SrBi2O6 (P-31m), at 12 GPa
functional: PBEsol
low-frequency dielectric constant: 13.0

Li1 O6 Pb2 Sc1 (R3, no. 146), uniaxial strain ∥ [11-20]: +0.8%
functional: r2SCAN
low-frequency dielectric constant: 18.0

ordered Cs0.5Rb0.5LiMgO2 (Cm, no. 8)
functional: r2SCAN
low-frequency dielectric constant: 10.1

HP-Bi2O3 (P31c), -0.8% biaxial strain in the (0001) plane
functional: PBEsol
low-frequency dielectric constant: 51.9
experimental value: unstrained Bi2O3 (P21/c): static permittivity 18.2 (298 K, at 2 MHz)

O5 Pb1 Ti2 (Pmmn, no. 59), P = 1.5 GPa
functional: PBEsol
low-frequency dielectric constant: 26.2

ordered Mg0.25Zn0.25Cd0.5S0.5Se0.5 (Pm, no. 6)
functional: r2SCAN
low-frequency dielectric constant: 8.8

Ge1 O6 Se2 (P21/c, no. 14), +1% isotropic strain within the (100) plane
functional: PBEsol
low-frequency dielectric constant: 8.3

F3 O3 Rb3 Te1 (R3, no. 146), lattice fixed to that of Cs3TeO3F3
functional: PBEsol
low-frequency dielectric constant: 10.6